Formula; Symmetry; Case; Theory; Remark; Result
BiSb₅Te₉; #156; neutral Te vacancy (site 1 of 9), 45-atom cell, chemical potentials of the pure elements; LDA; doubtful: it includes the strain energy of another functional's geometry; formation energy E_f 1.63 eV
InAlS3; C2/m; sheet, 2 layers; HSE06+D3; -; E_vac − E_VBM 7.60 eV
Cu2Sb-type MnAlGe; -; Sb substitutional on Al, sublattice concentration 1/8; PBEsol; -; "mean density of states in a window of roughly ±0.4 eV centred on EF 0.603 states/eV per atom; spin polarization near the Fermi level -47.88 %; net spin magnetic moment per cell 11.45 μ_B; maximum spin magnetic moment on a single atom 1.598 μ_B"
Sc₃ZnAl₂; #123; (110) face, 9.3 Å thick film; HSE06; doubtful: it includes the strain energy of another functional's geometry; surface energy 1.40 J/m²
Zr₃Hf₂TiGe₂P; #38; -; r2SCAN; -; "mass per unit volume 8.473 g/cc; average nearest-neighbor distance ⟨dNN⟩ 2.693 Å; a-axis lattice constant 3.753 Å; lattice parameter b 12.47 Å; lattice parameter c 7.160 Å; mean Ti–neighbor distance (12 nearest neighbors) 2.946 Å"
Y₂IrIn; #123; (110) face, 12.1 Å thick film; r2SCAN; -; "average nearest-neighbor distance ⟨dNN⟩ 2.981 Å; slab thickness between the outermost nuclei 9.945 Å; minimum nearest-neighbour distance 2.756 Å"
MoPt₇N₁₆; #1; closely spaced dopants; r2SCAN; -; theoretical energy of the lowest unoccupied state relative to the highest occupied state 0.000 eV
AgInSeTe; #160; (11-20) face, 6.7 Å thick film; PBEsol; -; theoretical smallest valence-to-conduction band gap at the same k-point 0.456 eV
ErAu4; I4/m; -; r2SCAN; -; volume per atom 19.0 Å^3/atom
TaMn3Ni12; P4/mmm; Fe substituting for Ni (site 3 of 5), 4.17% Fe; PBEsol; -; "a-axis lattice constant 3.549 Å; lattice parameter c 14.10 Å; ⟨d⟩ from the doped site to its 12 NNs 2.500 Å; ΔV_atom/V_atom 0.131 %"
V₂FeGa; #40; (110) face, 3.7 Å thick film; HSE06; -; vacuum work function 4.30 eV
Nb₈Au; #139; (100) face, 9.7 Å thick film; PET-MAD-S 1.6 (machine-learned potential); -; surface energy 2.84 J/m²